First-principles data

According to r2SCAN+rVV10, CH8N4O4S (space group P-1) (at 1.5 GPa) has an electron effective mass of 4.44 m_e.

According to Stillinger-Weber (force field), ordered Cd0.4Zn0.6Se (space group #119) (+1.2% biaxial strain in the (001) plane) has a volume of 24.9 Å³/atom.

At the DFT (PBEsol) level, K2VCl5Br (space group #107) (on the lattice of Tl2VCl5Br) shows a magnetic moment of 0.11 μB/atom.

At the mTASK level, Bi2RuScO6 (space group P4/mmm) (on the lattice of Bi2RuFeO6) shows a density of states within about 0.2 eV of the Fermi level of 0.457 states/eV per atom.